Calculated properties

With r2SCAN+rVV10 with HSE06 band edges, we obtain for P63/mmc Lu(10-10) on Pm-3m SrTiO3(100) (remark: this method failed a lab check: a barrier's change between two metals on one substrate) an electron barrier height of 0.0267 eV and a hole barrier height of 3.31 eV. Calculations on the Cu3VS4 (110)/RbLaO2 (10-14) interface, coincidence cell 2 with r2SCAN+rVV10 with HSE06 band edges yield a valence band discontinuity ΔE_v (positive if higher in Cu3VS4) of 0.616 eV and a conduction band discontinuity ΔE_c (positive if higher in Cu3VS4) of -2.13 eV. Calculations on the NbSe2 (0001)/Ba2ZrS4 (001) interface with r2SCAN+rVV10 with HSE06 band edges (remark: this method failed a lab check: a barrier's change between two metals on one substrate) yield an electron barrier height of 0.898 eV and a hole barrier height of 0.464 eV. Calculations on Sc5HfN6 in C2/m (partner: MgO(001), face: (1 0 -1)) with DFT (r2SCAN) yield a work of adhesion to the (001) face of MgO calculated with the r²SCAN meta-GGA of 2.04 J/m². With r2SCAN+rVV10 with HSE06 band edges, we obtain for the BeS (110)/GaAs (110) interface a valence band discontinuity ΔE_v (positive if higher in BeS) of -2.03 eV and a conduction band discontinuity ΔE_c (positive if higher in BeS) of 0.741 eV. Calculations on a Li2O (111)/MgNb2O6 (100) junction with r2SCAN+rVV10 yield an ideal work of separation of 1.77 J/m², a shortest distance across the interface of 1.82 Å and an interface dipole (ID) of 0.0196 eV. Calculations on monolayer TiS3 on ZrN(100) with r2SCAN+rVV10 (remark: the sheet didn't stay whole) yield an unrelaxed work of adhesion of 3.46 J/m², an interface distance d of 2.56 Å, a contact work function of 2.16 eV and a sheet-induced vacuum level shift of 2.80 eV. With HSE06 with r2SCAN's spin-orbit shift, we obtain for a PtSSe/PtS2 van der Waals heterostructure a calculated energy gap of PtS2 of 2.62 eV and a calculated energy gap of PtSSe of 2.11 eV. Calculations on a GaP (111)B/cubic C (111) junction with r2SCAN+rVV10 yield a shortest distance across the interface of 1.86 Å. With r2SCAN+rVV10 with HSE06 band edges, we obtain for the AlInAs2 (100) [zincblende (110)]/Ge4As2Te7 (0001) interface a valence band discontinuity ΔE_v (positive if higher in AlInAs2) of -0.550 eV and a conduction band discontinuity ΔE_c (positive if higher in AlInAs2) of 0.683 eV. Calculations on the Mg2PN3 (100)/TiO2 (101) [P4_2/mnm] interface, coincidence cell 2 with r2SCAN+rVV10 with HSE06 band edges yield a valence band discontinuity ΔE_v (positive if higher in Mg2PN3) of 0.827 eV and a conduction band discontinuity ΔE_c (positive if higher in Mg2PN3) of 2.60 eV. Calculations on SrGeSe2 in Pnma with r2SCAN+rVV10 yield a cell volume per atom of 28 A^3/atom.